With vdW-DF2, we obtain for the (10-11) surface of Co2NiCu2 [R-3m] (8.5 Å film) a net magnetic moment of 0.81 μB/atom. Calculations on the (100) surface plane of intermetallic Sn2HgBi2 [P4/mbm] (4.3-Å-thick slab) with DFT (PBEsol) yield a density of states within about 0.2 eV of the Fermi level of 0.137 states/eV per atom. With HSE06 hybrid DFT, we obtain for CaLaGaS4 (calcium lanthanum gallium sulfide) [P2_1/m] a density of 3.785 g/cm³, a mean distance to the nearest neighbour of 2.413 Å, a lattice constant a of 6.601 Å, a lattice constant b of 6.670 Å, a lattice constant c of 7.863 Å and a β of the conventional cell of 107.2 °. With PBEsol+D3(BJ), we obtain for a substitutional phosphorus atom in C [Fd-3m] (sublattice concentration 1/32) a substitution energy of 5.91 eV. With DFT-LDA, we obtain for lead incorporated on the indium sublattice (site 1 of 2) in In2Ga2SeTe3 [P3m1] (sublattice concentration 1/8) (remark: doubtful: it includes the strain energy of another functional's geometry) a substitution energy of 1.01 eV. With BLYP, we obtain for delafossite PdCoO2 a density of states within about 0.4 eV of the Fermi level of 0.323 states/eV per atom. Calculations on Zn substituting for Al in Ta3Ru4Al [P4/mmm] (1 in 4) with MACE-MPA-0 (machine-learned potential) yield a substitution energy of 1.02 eV. With r2SCAN+SOC, we obtain for the neutral iridium vacancy in intermetallic Ca3Ir2Ga [R-3c] (24-atom cell, chemical potentials of the pure elements) (remark: doubtful: it includes the strain energy of another functional's geometry) a formation energy of 1.41 eV. Calculations on Te substituting for As in InB3P2As2 [Amm2] (1 in 18) with HSE06 hybrid DFT yield a density of states within about 0.4 eV of the Fermi level of 0.109 states/eV per atom. With DFT-LDA, we obtain for a neutral silicon-on-antimony antisite in Sc5Si2Sb [Fmmm] (32-atom cell, chemical potentials of the pure elements) (remark: doubtful: it includes the strain energy of another functional's geometry) a formation energy of 0.99 eV. With PET-OMat-S (machine-learned potential), we obtain for hafnium incorporated on the scandium sublattice (next to 12 Al, 3 La and 1 Sc) in intermetallic LaSc3Al8 [Cm] (sublattice concentration 1/9) a substitution energy of 0.48 eV. With optB86b-vdW, we obtain for VW2GeSi5 [Fmm2] (remark: doubtful: it includes the strain energy of another functional's geometry) a formation energy of -0.29 eV/atom. With DFT (PBEsol), we obtain for As substituting for Mg (site 1 of 2) in Mg3V2O8 [Cmce] (1 in 6) a lattice constant a of 6.129 Å, a lattice constant b of 11.47 Å, a lattice constant c of 8.379 Å, a mean distance from the doped site to its 6 nearest neighbours of 2.154 Å and a change in volume per atom of 2.793 %. With HSE12s+SOC, we obtain for the (11-20) surface plane of LaCu2InO4 (lanthanum copper indium oxide) [P-3m1] (3.6-Å-thick slab) a calculated band gap of 2.59 eV. Calculations on Hf4IrAs [P4/mcc] with PET-OMat-S (machine-learned potential) (remark: without LO-TO splitting) yield a highest zone-center phonon frequency of 226 cm-1. With optB88-vdW, we obtain for intermetallic Rh5Pt3 [P4/mmm] (remark: doubtful: it includes the strain energy of another functional's geometry) a formation energy of -0.01 eV/atom.